AuP10 (100) (No. 2), terminated by 2 P, with 2 P and AuP beneath, from the bulk band edges by HSE06 → conduction band minimum below the vacuum level 3.66 eV
diamond cubic silicon, pair made of interstitial C and a S substitutional (C_i–S_Si) by HSE06 (remark: S_Si–C_i(0) can rearrange into a lower defect; S_Si–C_i(0) has rearranged away from the named sites; S_Si–C_i can rearrange into a lower defect) → complex binding energy for (S_Si-C_i)⁰ formed from S_Si⁰ + C_i⁰ (energy released on pairing) 2.75 eV
trigonal samarium trihydride (10-11), terminated by 2 H, with H and Sm beneath by r2SCAN (remark: 4f levels left out) → half the trace of the surface stress tensor (tensile positive) 0.7 N/m
topaz-type Al2GeO4F2, substitutional Mg impurity at the Al site (MgAl), in the growth that favours it most by r²SCAN with HSE06 band edges (remark: further charges may be stable) → formation energy for EF in the middle of the band gap 0.53 eV
Cu2ZnSiS4 (copper zinc silicon sulfide) (No. 7), Si-on-Zn antisite defect (SiZn) by r²SCAN with HSE06 band edges (remark: further charges may be stable) → zero-phonon line for electron capture in charge state +2 1.75 eV, relaxation energy for electron capture in charge state +2 0.65 eV, average phonon energy ⟨ħω⟩ for electron trapping at a defect of charge +2 31 meV, lower-bound Huang-Rhys factor for capture of an electron by the defect with charge +2 20.8, classical electron capture barrier ΔEb (initial charge +2) 0.47 eV, emission peak energy for radiative electron capture in charge state +2 1.11 eV
BaRhIrO6 (P312), (10-10) surface, ending in BaO2 over Ir by r2SCAN → work function 3.61 eV
MgCdZn2Se4 (I-42m), Cr on Mg's site by r²SCAN+rVV10 with HSE06 band edges → no. of unpaired e⁻ (charge +2) 2, no. of unpaired e⁻ (charge +1) 3, no. of unpaired e⁻ (charge 0) 4, no. of unpaired e⁻ (charge -1) 5
GaPAs (As fraction 0.109) (No. 216), substitutionally disordered alloy by HSE06 → computed band gap with SOC 2.17 eV, computed minimum direct band gap 2.62 eV, computed band gap bowing parameter 0.24 eV
Y5Ge2Sn2 (No. 64), substitutionally disordered alloy by r2SCAN (remark: The cell didn't keep the structure that is given, since it was strained by 5%, so its values are those of a distorted form) → mean Y–Ge bond distance in the given structure 3.07 Å, mean Y–Sn bond distance in the given structure 3.19 Å, mean length of the germanium–germanium bonds in this structure 3.18 Å, mean Ge–Sn bond distance in the given structure 3.06 Å, mean length of the tin–tin bonds in this structure 2.94 Å
zinc-blende boron nitride, diffusion of interstitial Mo, doubly positive by CCSD(T) embedded in RPA+ (remark: this method missed its lab check) → 3D migration barrier 1.68 eV
Au2Se (P4/nmm) by HSE06 → computed monolayer band gap 1.22 eV
(NH4)2VOF4 (110) (No. 33), terminated by H (out of NH2O), with NHO (out of NH2O) and HF beneath, from the bulk band edges by r²SCAN+U+rVV10 → conduction band minimum below the vacuum level 2.86 eV